GGA-PBEsol gives low cristobalite (silica) a lattice constant a of 5.044 Å and a c of 7.034 Å. Experiment gives SiO2 (P41212) a = 4.973, c = 6.95 Å (low-cristobalite, X-ray diffraction).